First-principles data

Crystal & Space group & Case & observed & Theory & Remark & Result \\
\hline
Au$_{4}$In$_{2}$SnSb(100) slab & I4/mmm, #139 & 8.4 Å thin film & - & HISS & - & computed band gap 0.0 eV \\
Ti2VSi2Ge & Cmmm & (100) surface, 10.6 Å film & - & optPBE-vdW & - & work function 4.2 eV \\
ScTiPt & P$\bar{6}$2m, #189 & - & - & rVV10+SOC & - & DOS within ~0.4 eV of E$_{F}$ 1.028 states/eV per atom \\
Co$_{2}$AlSiGe$_{2}$ & P$\bar{4}$m2, #115 & - & - & PBEsol+DMFT & - & maximum PM-phase persistent d-shell moment 0.085 Bohr magnetons; maximum instantaneous local moment of a d shell 1.305 Bohr magnetons; mass enhancement factor 1.183 \\
RuNi$_{2}$Al$_{3}$(101) slab & P4/mmm, #123 & 11.2 Å thin film & - & BLYP & doubtful: it includes the strain energy of another functional's geometry & γ$_{surf}$ 1.9 J m⁻² \\
Y4AgIn & P4/mmm & (110) surface, 7.5 Å film & - & DFT-r2SCAN & - & γ$_{surf}$ 0.9 J m⁻² \\
CoCu$_{2}$(001) slab & P2/m, #10 & 12.3 Å thin film & - & DFT-HSE06 & - & DOS within ~0.2 eV of E$_{F}$ 0.283 states/eV per atom; DOS spin polarization near E$_{F}$ -26.17 %; maximum site-projected spin moment 2.190 Bohr magnetons \\
Au$_{3}$Cu$_{2}$(001) slab & C2/m, #12 & 8.9 Å thin film & Cu0.4Au0.6 (alloy): mean surface energy = 0.91 J/m² (1123 K) & PET-MAD-S 1.6 (machine-learned potential) & - & γ$_{surf}$ 1.2 J m⁻² \\